According to r²SCAN+U, cubic manganese chromite (space group Fd$\bar{3}$m, no. 227) has a heat of formation of -2.34 eV per atom.
At the r²SCAN+rVV10 level, tetragonal BaCu$_{6}$As$_{2}$ (space group P4/mmm, no. 123) shows a heat of formation of -0.34 eV per atom.
At the DFT (r2SCAN) level, orthorhombic NaScTiO$_{4}$ (space group Pmc2$_{1}$, no. 26) shows a heat of formation of -3.24 eV per atom.
At the DFT (r2SCAN) level, MgNi2P4 (space group Fddd) shows a heat of formation of -0.35 eV per atom.
At the DFT (r2SCAN) level, tetragonal MgIn$_{2}$GeN$_{4}$ (space group I$\bar{4}$2m, no. 121) shows a heat of formation of -0.38 eV per atom.
According to DFT (r2SCAN), tetragonal Ta$_{5}$GaB$_{2}$ (space group I4/mcm, no. 140) has a heat of formation of -0.57 eV per atom.
At the r²SCANh level, orthorhombic YInS$_{3}$ (space group Pnma, no. 62) shows a heat of formation of -1.57 eV per atom.
At the DFT (r2SCAN) level, SrNbO3 (space group Pnma) shows a heat of formation of -3.10 eV per atom.
According to r²SCAN+rVV10, monoclinic ZrTiSe$_{4}$ (space group P2/m, no. 10) has a heat of formation of -1.42 eV per atom.
According to DFT (LDA), orthorhombic BaPd$_{2}$In (space group Pnma, no. 62) has a heat of formation of -0.60 eV per atom.
According to r²SCAN+rVV10, rhombohedral Zn$_{3}$Al$_{2}$Te$_{6}$ (space group R3, no. 146) has a heat of formation of -0.53 eV per atom.
At the DFT (r2SCAN) level, cubic Ba$_{2}$MgSeO$_{6}$ (space group Fm$\bar{3}$m, no. 225) shows a heat of formation of -2.23 eV per atom.
According to hybrid DFT (HSE06), tetragonal LiSr$_{2}$Nb$_{3}$O$_{10}$ (space group I$\bar{4}$m2, no. 119) has a heat of formation of -2.88 eV per atom.
According to DFT (r2SCAN), rhombohedral Hf$_{4}$NbC$_{5}$ (space group R$\bar{3}$m, no. 166) has a heat of formation of -1.00 eV per atom.
According to DFT (r2SCAN), orthorhombic Y$_{2}$ZnSi$_{3}$ (space group Imm2, no. 44) has a heat of formation of -0.72 eV per atom.
According to hybrid DFT (HSE06), monoclinic AlPSe$_{2}$S$_{2}$ (space group C2, no. 5) has a heat of formation of -0.59 eV per atom.
At the r²SCAN+U+rVV10 level, CdMn2I6 (space group P-31m) shows a heat of formation of -0.80 eV per atom.
According to HSE06+D3, orthorhombic pyrophosphoryl fluoride (space group Cmcm, no. 63) has a heat of formation of -2.42 eV per atom.
According to r²SCAN+rVV10, TlSe-type thallium indium diselenide has a heat of formation of -0.67 eV per atom.
At the DFT (r2SCAN) level, LiBeBO3 (space group P-1) shows a heat of formation of -2.69 eV per atom.
At the DFT (r2SCAN) level, Co13Pd3 (space group Amm2) shows a heat of formation of 0.07 eV per atom.
At the DFT (r2SCAN) level, LaRuSi3 (space group I4mm) shows a heat of formation of -0.73 eV per atom.
At the r²SCAN+rVV10 level, trigonal AlSiO$_{3}$ (space group P$\bar{3}$1m, no. 162) shows a heat of formation of -2.98 eV per atom.
According to DFT (r2SCAN), rhombohedral Hf$_{2}$Ta$_{2}$C$_{3}$ (space group R$\bar{3}$m, no. 166) has a heat of formation of -0.92 eV per atom.
At the r²SCAN+U level, tetragonal V$_{2}$WO$_{6}$ (space group P4$_{2}$/mnm, no. 136) shows a heat of formation of -2.42 eV per atom.
According to DFT (r2SCAN), PbAs2O6 (space group P-31m) has a heat of formation of -1.39 eV per atom.
According to r²SCAN+rVV10, tetragonal AgGaGeTe$_{4}$ (space group I$\bar{4}$, no. 82) has a heat of formation of -0.20 eV per atom.
According to DFT (r2SCAN), AlSI (space group P21/m) has a heat of formation of -1.01 eV per atom.
At the DFT (r2SCAN) level, cubic TiFeCoSi (space group F$\bar{4}$3m, no. 216) shows a heat of formation of -0.57 eV per atom.
At the r²SCAN+rVV10 level, orthorhombic AgBiSBr$_{2}$ (space group Cmcm, no. 63) shows a heat of formation of -0.57 eV per atom.
According to DFT (r2SCAN), rhombohedral Ta$_{2}$Cu$_{2}$Be$_{15}$ (space group R$\bar{3}$m, no. 166) has a heat of formation of -0.20 eV per atom.
According to DFT (r2SCAN), tetragonal Mn$_{3}$Ga$_{2}$Al$_{2}$ (space group I4/mmm, no. 139) has a heat of formation of -0.20 eV per atom.